Calculated properties

Within DFT-r2SCAN, rhombohedral BaCu₃S₃ (R3̄) is found to have an interband imaginary permittivity ε″ at 3 eV of 4.4 and an interband imaginary permittivity ε″ at 5 eV of 4.9.
Within DFT-r2SCAN, tetragonal HfTa₂Mo₃ (P4/mmm) is found to have an interband imaginary permittivity ε″ at 0.5 eV of 87, an interband imaginary permittivity ε″ at 0.75 eV of 41, an interband imaginary permittivity ε″ at 1 eV of 34, an interband imaginary permittivity ε″ at 1.25 eV of 28, an interband imaginary permittivity ε″ at 1.5 eV of 15 and an interband imaginary permittivity ε″ at 2 eV of 13.
Within DFT-r2SCAN, orthorhombic HfRh (Pnma) is found to have an interband imaginary permittivity ε″ at 0.5 eV of 68, an interband imaginary permittivity ε″ at 0.75 eV of 58, an interband imaginary permittivity ε″ at 1 eV of 37, an interband imaginary permittivity ε″ at 1.25 eV of 26, an interband imaginary permittivity ε″ at 1.5 eV of 21 and an interband imaginary permittivity ε″ at 2 eV of 18.
Within DFT-r2SCAN, cubic BaNiAl (P2₁3) is found to have an interband imaginary permittivity ε″ at 3 eV of 9.6 and an interband imaginary permittivity ε″ at 5 eV of 4.5.
monoclinic ScHf₂Zr₃N₆ (C2/m) was studied in DFT-r2SCAN, where its interband imaginary permittivity ε″ at 3 eV equals 0.88 and its interband imaginary permittivity ε″ at 5 eV equals 4.2.
Within DFT-r2SCAN, hexagonal IrB₃ (P6₃/mmc) is found to have an interband imaginary permittivity ε″ at 0.5 eV of 24, an interband imaginary permittivity ε″ at 0.75 eV of 13, an interband imaginary permittivity ε″ at 1 eV of 8.6, an interband imaginary permittivity ε″ at 1.25 eV of 6.9, an interband imaginary permittivity ε″ at 1.5 eV of 6.4 and an interband imaginary permittivity ε″ at 2 eV of 6.7.
Within DFT-r2SCAN, orthorhombic Hf₆Zn₅Al (Immm) is found to have an interband imaginary permittivity ε″ at 0.5 eV of 36, an interband imaginary permittivity ε″ at 0.75 eV of 29, an interband imaginary permittivity ε″ at 1 eV of 23, an interband imaginary permittivity ε″ at 1.25 eV of 21, an interband imaginary permittivity ε″ at 1.5 eV of 26 and an interband imaginary permittivity ε″ at 2 eV of 29.
Within DFT-r2SCAN, SrMg2Si2 (P21/m) is found to have an interband imaginary permittivity ε″ at 0.5 eV of 28, an interband imaginary permittivity ε″ at 0.75 eV of 11, an interband imaginary permittivity ε″ at 1 eV of 7.4, an interband imaginary permittivity ε″ at 1.25 eV of 5.8, an interband imaginary permittivity ε″ at 1.5 eV of 6.9 and an interband imaginary permittivity ε″ at 2 eV of 13.
Within DFT-r2SCAN, cubic WCrMnAl (F4̄3m) is found to have an interband imaginary permittivity ε″ at 3 eV of 37 and an interband imaginary permittivity ε″ at 5 eV of 10.
hexagonal Ca₂AuZnSn₂ (P6̄m2) was studied in DFT-r2SCAN, where its interband imaginary permittivity ε″ at 3 eV equals 8.6 and its interband imaginary permittivity ε″ at 5 eV equals 5.7.
monoclinic CaY₅S₆ (C2/m) was studied in DFT-r2SCAN, where its interband imaginary permittivity ε″ at 0.5 eV equals 74, its interband imaginary permittivity ε″ at 0.75 eV equals 14, its interband imaginary permittivity ε″ at 1 eV equals 5.0, its interband imaginary permittivity ε″ at 1.25 eV equals 2.5, its interband imaginary permittivity ε″ at 1.5 eV equals 1.6 and its interband imaginary permittivity ε″ at 2 eV equals 1.0.
LaYPt2 (Amm2) was studied in DFT-r2SCAN, where its interband imaginary permittivity ε″ at 3 eV equals 14 and its interband imaginary permittivity ε″ at 5 eV equals 8.9.